First-principles data

Compound & Symmetry & Method & Calculated VBM–CBM gap [eV] \\
\hline
magnesium aluminum chloride (MgAl$_{2}$Cl$_{6}$) & R$\bar{3}$ & r2SCAN+rVV10 & 4.31 \\
sodium barium osmium phosphide (NaBaOs$_{4}$P$_{4}$) & Cmmm & r²SCAN & 0.00 \\
Cs2SiH6 & Fm-3m & r2SCAN+rVV10 & 2.79 \\
Ac2MgTiO6 & P21/m & HSE06 & 4.34 \\